First-principles data

orthorhombic CrB(1 0 0) (thickness t = 8.7 Å) was studied in PET-OMat-S (machine-learned potential), where its surface energy equals 3.9 J/m2.
NaCd$_{4}$P$_{3}$(11$\bar{2}$0) (R$\bar{3}$m, #166) (thickness t = 10.8 Å) was studied in r²SCAN+D3(BJ)+SOC (remark: doubtful: it includes the strain energy of another functional's geometry), where its surface energy equals 0.8 J/m2.
La$_{5}$AgIn$_{4}$(1 1 0) (P4/mmm, #123) (thickness t = 7.8 Å) was studied in r²SCAN+SOC (remark: doubtful: it includes the strain energy of another functional's geometry), where its surface energy equals 0.8 J/m2.
Within HSE06, Sc$_{4}$C$_{2}$SSe(11$\bar{2}$0) (P$\bar{6}$m2, #187) (thickness t = 5.2 Å) (remark: doubtful: it includes the strain energy of another functional's geometry) is found to have a surface energy of 1.8 J/m2.
Hf$_{4}$InGaN$_{2}$(11$\bar{2}$0) (P$\bar{6}$m2, #187) (thickness t = 8.0 Å) was studied in HSE06 (remark: doubtful: it includes the strain energy of another functional's geometry), where its surface energy equals 2.0 J/m2.
Within r²SCAN+SOC, the (0001) surface of Pt3Pd (P63/mmc) (7.0 Å film) is found to have a surface energy of 1.5 J/m2.
Within SevenNet-0 (machine-learned potential), WIr$_{2}$In(1 1 0) (P4/mmm, #123) (thickness t = 4.0 Å) is found to have a surface energy of 1.6 J/m2.
Within optB86b-vdW, TiMo$_{4}$(0001) (R$\bar{3}$m, #166) (thickness t = 9.1 Å) (remark: doubtful: it includes the strain energy of another functional's geometry) is found to have a surface energy of 3.1 J/m2.
BaMgZn$_{2}$Ga$_{2}$(11$\bar{2}$0) (P$\bar{3}$m1, #164) (thickness t = 8.8 Å) was studied in r²SCAN, where its surface energy equals 0.8 J/m2.
Within LDA, MnSe$_{2}$O$_{5}$(0 0 1) (C2/c, #15) (thickness t = 10.2 Å) (remark: doubtful: it includes the strain energy of another functional's geometry) is found to have a surface energy of 0.4 J/m2.
Within GAM, the (001) surface of RbTiSe2 (C2/c) (11.0 Å film) (remark: doubtful: it includes the strain energy of another functional's geometry) is found to have a surface energy of 0.5 J/m2.
Within r²SCAN, Rb$_{2}$VCl$_{3}$F(1 0 0) (Immm, #71) (thickness t = 10.5 Å) (remark: not the ground state) is found to have a surface energy of 0.3 J/m2.